DFT results

MnMoF6 (R-3, No. 148) / r²SCAN / magnetization M: 0.00 μB/atom
rutile-type MgH2 / r²SCAN / magnetization M: 0.00 μB/atom
perovskite-type SmRh3B / r²SCAN (remark: 4f moments left out; the magnetic order is undecided) / largest site-resolved magnetic moment: 0.22 μB / J_s: 0.10 T / Fermi-level spin polarization magnitude: 8 % / ferromagnetic stabilization energy relative to the lowest competing magnetic order: 3 meV per magnetic atom
ordered Mg2.5Zn0.5As2 (C2, No. 5) / r2SCAN+rVV10 / formation energy per atom: -0.61 eV per atom